Simulation summary

tetragonal Zn4PSe2I [I-42m] | the study of doping limits (r²SCAN, against HSE06's band edges) | p-type doping limit above the valence-band top: 0.81 eV | n-type doping limit below the conduction-band bottom: 0.94 eV | lower doping limit: 0.81 eV
trigonal Ca2SeS [P3m1] | the study of doping limits (r²SCAN+rVV10, against HSE06's band edges) | p-type doping limit above the valence-band top: -0.71 eV | n-type doping limit below the conduction-band bottom: -1.26 eV | higher doping limit: -0.71 eV
β-NaFeO2-type zinc germanium dinitride | the study of doping limits (r²SCAN, against HSE06's band edges) | p-type doping limit above the valence-band top: 1.23 eV | n-type doping limit below the conduction-band bottom: -0.02 eV
zircon lutetium vanadate | the study of doping limits (r²SCAN, against HSE06's band edges) | p-type doping limit above the valence-band top: 1.08 eV | n-type doping limit below the conduction-band bottom: -0.85 eV
cubic magnesium orthogermanate [Fd-3m] | the study of doping limits (r²SCAN, against HSE06's band edges) | p-type doping limit above the valence-band top: 1.40 eV | n-type doping limit below the conduction-band bottom: 0.15 eV
monoclinic Y2ScInN4 [P2/c] | the study of doping limits (r²SCAN, against HSE06's band edges) | p-type doping limit above the valence-band top: 0.41 eV | n-type doping limit below the conduction-band bottom: -0.15 eV | higher doping limit: 0.41 eV
orthorhombic Zn2SeS [Pna2_1] | the study of doping limits (r²SCAN, against HSE06's band edges) | p-type doping limit above the valence-band top: -0.43 eV | n-type doping limit below the conduction-band bottom: 0.07 eV
orthorhombic BaSnN2 [P2_12_12_1] | the study of doping limits (r²SCAN+rVV10, against HSE06's band edges) | p-type doping limit above the valence-band top: 0.54 eV | n-type doping limit below the conduction-band bottom: 0.30 eV
perovskite strontium tin oxide [Pnma] | the study of doping limits (r²SCAN, against HSE06's band edges) | p-type doping limit above the valence-band top: 0.83 eV | n-type doping limit below the conduction-band bottom: -1.04 eV
rhombohedral SrZnAsF [R-3m] | the study of doping limits (r²SCAN+rVV10, against HSE06's band edges) | p-type doping limit above the valence-band top: -0.78 eV | n-type doping limit below the conduction-band bottom: 0.94 eV
cubic SbP3N6 [P-43m] | the study of doping limits (r²SCAN+rVV10, against HSE06's band edges) | p-type doping limit above the valence-band top: 1.80 eV | n-type doping limit below the conduction-band bottom: 0.95 eV | higher doping limit: 1.80 eV
hexagonal MgWN2 [P6_3/mmc] | the study of doping limits (r²SCAN+rVV10, against HSE06's band edges) | p-type doping limit above the valence-band top: -2.13 eV | n-type doping limit below the conduction-band bottom: 0.23 eV
LaSeF [P63/mmc] | the study of doping limits (r²SCAN, against HSE06's band edges) | p-type doping limit above the valence-band top: 0.87 eV | n-type doping limit below the conduction-band bottom: -1.06 eV
tetragonal Li2Mg3Ge2Se8 [P-4] | the study of doping limits (r²SCAN, against HSE06's band edges) | p-type doping limit above the valence-band top: 1.21 eV | n-type doping limit below the conduction-band bottom: 0.95 eV | lower doping limit: 0.95 eV
tetragonal MgHgCdZnTe4 [I-4] | the study of doping limits (r²SCAN, against HSE06's band edges) | p-type doping limit above the valence-band top: -0.05 eV | n-type doping limit below the conduction-band bottom: 0.05 eV
Mg5SeS4 [R-3m] | the study of doping limits (r²SCAN+rVV10, against HSE06's band edges) | p-type doping limit above the valence-band top: -0.34 eV | n-type doping limit below the conduction-band bottom: 0.66 eV
WMoSe4 [Cmc21] | the study of doping limits (r²SCAN+rVV10, against HSE06's band edges) | p-type doping limit above the valence-band top: -1.38 eV | n-type doping limit below the conduction-band bottom: -0.80 eV
trigonal Zn2AuScO4 [P-3m1] | the study of doping limits (r²SCAN, against HSE06's band edges) | p-type doping limit above the valence-band top: -0.56 eV | n-type doping limit below the conduction-band bottom: 1.62 eV
Na2ZnGeO4 [Pc] | the study of doping limits (r²SCAN, against HSE06's band edges) | p-type doping limit above the valence-band top: 1.57 eV | n-type doping limit below the conduction-band bottom: -0.18 eV
tetragonal K2SbH [I4mm] | the study of doping limits (r²SCAN+rVV10, against HSE06's band edges) | p-type doping limit above the valence-band top: 0.80 eV | n-type doping limit below the conduction-band bottom: 0.29 eV | lower doping limit: 0.29 eV
trigonal Cu2ScInO4 [P-3m1] | the study of doping limits (r²SCAN, against HSE06's band edges) | p-type doping limit above the valence-band top: -0.30 eV | n-type doping limit below the conduction-band bottom: 0.44 eV
hexagonal InGaTeSe [P-6m2] | the study of doping limits (r²SCAN+rVV10, against HSE06's band edges) | p-type doping limit above the valence-band top: -0.70 eV
Sn2Ge9Si2 [P2221] | the study of doping limits (r²SCAN, against HSE06's band edges) | p-type doping limit above the valence-band top: -0.53 eV | n-type doping limit below the conduction-band bottom: -0.13 eV
cubic La2Pt2O7 [Fd-3m] | the study of doping limits (r²SCAN, against HSE06's band edges) | p-type doping limit above the valence-band top: -0.60 eV